Computed values

Q: What does r2SCAN+D3(BJ)-ATM give for monoclinic Na2Li2ZrO4 (C2/m) (remark: doubtful: it includes the strain energy of another functional's geometry)?
A: The E_f is -2.54 eV per atom.

Q: What does r²SCAN give for hexagonal Cu6ZnGe (P-6m2)?
A: The E_f is -0.03 eV per atom.

Q: What does r2SCAN+D3(BJ) give for trigonal In2AgSn2 (P-3m1)?
A: The E_f is 0.10 eV per atom.

Q: What does LDA give for rhombohedral Cd2InBiO6 (R3) (remark: doubtful: it includes the strain energy of another functional's geometry)?
A: The E_f is -1.44 eV per atom.

Task: estimate the r²SCAN result for tetragonal LuSi2NbO8 (I-4m2).
Answer: E_f -3.16 eV per atom

Task: estimate the LDA result for RbFeSe2 (C2/c) (remark: doubtful: it includes the strain energy of another functional's geometry).
Answer: E_f -0.66 eV per atom

Task: estimate the r²SCAN result for cubic HfMnCoRh (F-43m).
Answer: E_f -0.57 eV per atom

Q: What does PET-MAD-S 1.6 (machine-learned potential) give for tetragonal W2Ag2CuAl3 (P4mm)?
A: The E_f is 0.26 eV per atom.

Q: What does HSE give for hexagonal Mg4IrNiIn2 (P-6m2)?
A: The E_f is -0.29 eV per atom.

Task: estimate the GGA-PBEsol result for cubic Ba4Au (Pm-3m).
Answer: E_f -0.29 eV per atom

Q: What does SCAN give for tetragonal MgSc3Cu2 (P4/mmm)?
A: The E_f is -0.26 eV per atom.

Q: What does LAK give for tetragonal GaAlNAs (P-4m2) (remark: doubtful: it includes the strain energy of another functional's geometry)?
A: The E_f is -0.43 eV per atom.